| Formula | Symmetry | Case | Method | Result |
|---|---|---|---|---|
| Ca₂Cd₃Se₄Te | Cm, no. 8 | under uniaxial strain of +2.25% in the [100] direction | GGA-PBEsol | softest optical mode frequency at q = 0 (negative if unstable) 34.77 cm-1 |
| CsRb2Ir3S6 | Cm | +1% biaxial strain in the (001) plane | GGA-PBEsol | softest optical mode frequency at q = 0 (negative if unstable) 72.73 cm-1 |
| Al₃BN₄ | P4̄3m, no. 215 | P = 4.5 GPa | r2SCAN+D4 | softest optical mode frequency at q = 0 (negative if unstable) 352.3 cm-1; mean high-frequency relative permittivity 4.451; directionally averaged long-wavelength refractive index 2.110; double refraction (ne − no) 0.000 |
| ordered InAs₀.₈Sb₀.₂ | R3m, no. 160 | under uniaxial strain of +0.75% in the [112̄0] direction | GGA-PBEsol | softest optical mode frequency at q = 0 (negative if unstable) 26.71 cm-1 |